formula  symmetry  case  theory  result
CN3Zr4  R-3m  Hf_Zr center (next to 3 C and 3 N), 1 in 16  DFT-PBE  unit cell dimension a 3.272 Å; c lattice constant 32.05 Å; mean dopant-site bond length (CN = 6) 2.305 Å; change in cell volume per atom -0.239 %
(100) CGe3Si2 surface  Imm2  7.2 Å film  PET-MAD-S 1.6 (machine-learned potential)  surface energy γ 1.2 J/m²